{"compound": "monoclinic Ba6SeTe3S2", "space_group": "C2", "method": "GGA-PBEsol", "hole mass (harmonic mean over directions) [m_e]": 0.463}
{"compound": "trigonal InKS2", "space_group": "P3m1", "method": "r²SCAN", "remark": "doubtful", "hole mass (harmonic mean over directions) [m_e]": 0.907}
{"compound": "orthorhombic SnMgPbS3", "space_group": "Imm2", "method": "AM05", "hole mass (harmonic mean over directions) [m_e]": 0.318}
{"compound": "orthorhombic Al2AsP", "space_group": "C222", "method": "GGA-PBEsol", "hole mass (harmonic mean over directions) [m_e]": 0.290, "shear modulus (Hill average) [GPa]": 42.54, "Young's modulus (Hill average) [GPa]": 108.3, "Poisson's ratio (Hill average)": 0.273, "Vickers hardness (empirical estimate) [GPa]": 6.423}
{"compound": "tetragonal AlMg2AgSe4", "space_group": "I-42m", "method": "GGA-PBEsol", "remark": "doubtful", "hole mass (harmonic mean over directions) [m_e]": 0.544}
{"compound": "tetragonal HgMgSrN2", "space_group": "I4mm", "method": "SCAN+rVV10", "remark": "doubtful: the gap is so narrow that the bands may be inverted", "hole mass (harmonic mean over directions) [m_e]": 0.589}
{"compound": "monoclinic GaIn2Sc3N6", "space_group": "P2/m", "method": "GGA-PBEsol", "hole mass (harmonic mean over directions) [m_e]": 0.523, "shear modulus (Hill average) [GPa]": 124.5, "Young's modulus (Hill average) [GPa]": 308.6, "Poisson's ratio (Hill average)": 0.240, "longitudinal speed of sound in a polycrystal [km/s]": 7.610}
{"compound": "hexagonal Lu2CN2O2", "space_group": "P6_3/mmc", "method": "mBEEF", "hole mass (harmonic mean over directions) [m_e]": 2.657}